First-principles data

## orthorhombic CaPbO₃(001) surface, 11.3 Å thick layer
PBEsol+D3(BJ) results
calculated band-gap energy: 0.76 eV

## VAu [P21/m]
HSEsol+SOC results
calculated band-gap energy: 0.00 eV

## trigonal K₂AgCoH₆ [P-3m1]
HISS results
calculated band-gap energy: 3.80 eV

## monoclinic C₈N₄H₂₄BrCl [P2₁]
revM11 results
calculated band-gap energy: 10.68 eV

## orthorhombic Ca₂CdBi₂ [Cmc2₁]
r2SCAN results
calculated band-gap energy: 0.43 eV

## Ir2CoNi [I-4m2], (100) surface, 3.6 Å film
HSE06 results
calculated band-gap energy: 0.00 eV

## monoclinic GaAlS₂Se(010) surface [Cm], 5.6 Å thick layer
WC results
remark: doubtful: the cells may differ in a second way, such as a distortion that only some of them made, so their differences needn't come from the stated change
calculated band-gap energy: 2.25 eV

## monoclinic ZrBrCl [P2₁/m], 2D sheet, 2-layer stack
LDA results
calculated band-gap energy: 0.37 eV

## monoclinic Pd₃AuZn(001) surface [C2/c], 4.5 Å thick layer
r2SCAN results
calculated band-gap energy: 0.00 eV

## Ca₂Ni₂Ge, (100) surface slab, ~9 Å thick, indexed on the ordered crystal's axes, outermost Ca replaced by Sr
HSE06 results
calculated band-gap energy: 0.00 eV

## monoclinic Sc₂Ag₂SnS₆(010) surface [C2/m], 16.7 Å thick layer
PBEsol results
calculated band-gap energy: 0.51 eV

## NiCuSn6 [R-3], (11-20) surface, 9.3 Å film
HSE06 results
calculated band-gap energy: 0.00 eV